Compound	Space group	Case	Functional	Remark	VBM depth below vacuum [eV]
NbSe2I2	-	neutral Se-site vacancy (site 1 of 2) in a sheet, 30 atoms/cell	PBEsol	doubtful	5.08
Sc2S2Se	Immm	(100) facet, 11.1 Å thick film	rev-vdW-DF2	-	5.31
InAl4P4As	R3m	(11-20) surface, 4.0 Å film	LAK	-	6.20
Pb4SnS4Te	R3m	(11-20) facet, 4.2 Å thick film	HSE03	-	4.81
SbSe2	C2/m	sheet, 2 layers	r2SCAN+D4	-	5.05
SrBeAsH	P3m1	(11-20) facet, 9.9 Å thick film	PBEsol	-	4.14
beta-OsP4	P-1	(001) surface, 11.7 Å film	HSE06	-	5.44
Al3PAs2	Cmc2_1	(110) facet, 11.9 Å thick film	HSE12	-	6.16
KMoPO5Cl	P4/nmm	(100) facet, 9.7 Å thick film	r2SCAN+rVV10	-	5.77
CaFAt	P4/nmm	sheet, 2-layer-thick film	r2SCAN+D4	-	6.02
Hf3Ti2S10	-	Se substituting for S (site 3 of 5) in a sheet, substituted fraction x = 1/20	HSE06	-	6.68
HfTe5	Cm	sheet, 2-layer-thick film	HSE06+D3	-	4.97